{"formula": "La2FeN3", "sg": "Immm", "xc": "r2SCAN meta-GGA", "magnetic moment per atom [μB per atom]": 0.0}
{"formula": "PdSc6I10", "sg": "P-1", "xc": "r²SCAN+rVV10", "magnetic moment per atom [μB per atom]": 0.0}
{"formula": "Fr2TiF6", "sg": "Fm-3m", "xc": "HSE06 hybrid DFT", "magnetic moment per atom [μB per atom]": 0.0}
{"formula": "Cs2KZn3As3", "sg": "P6_3/mmc", "xc": "r²SCAN+rVV10", "magnetic moment per atom [μB per atom]": 0.0}
{"formula": "Ba2Cd15Zn2", "sg": "R-3m", "xc": "r2SCAN meta-GGA", "magnetic moment per atom [μB per atom]": 0.0}
{"formula": "SrCaMnSb2", "sg": "Cc", "xc": "r2SCAN meta-GGA", "magnetic moment per atom [μB per atom]": 0.0}
{"formula": "RbCrSe2", "sg": "R3m", "xc": "r2SCAN meta-GGA", "magnetic moment per atom [μB per atom]": 0.8}
{"formula": "Li3MoBr6", "sg": "P-62m", "xc": "r2SCAN meta-GGA", "magnetic moment per atom [μB per atom]": 0.0}
{"formula": "YOs4P12", "sg": "Im-3", "xc": "r²SCAN+rVV10", "magnetic moment per atom [μB per atom]": 0.0}
{"formula": "Ni6Sn2Si", "sg": "P-62m", "xc": "r2SCAN meta-GGA", "magnetic moment per atom [μB per atom]": 0.0}
{"formula": "Rb3Fe2Br2Cl7", "sg": "Cm", "xc": "r²SCAN+U+rVV10", "magnetic moment per atom [μB per atom]": 0.0}
{"formula": "ferruccite (NaBF4)", "sg": "Cmcm", "xc": "PBE0", "magnetic moment per atom [μB per atom]": 0.0}
{"formula": "cubic sodium bismuthide", "xc": "r²SCAN+rVV10", "magnetic moment per atom [μB per atom]": 0.0}
{"formula": "NaBaBi", "sg": "P-62m", "xc": "GGA-PBE", "magnetic moment per atom [μB per atom]": 0.0}
{"formula": "half-Heusler HfCoSb", "xc": "GGA-PBE", "magnetic moment per atom [μB per atom]": 0.0}
{"formula": "CsAl(CN2)2", "sg": "I-42d", "xc": "r²SCAN+rVV10", "magnetic moment per atom [μB per atom]": 0.0}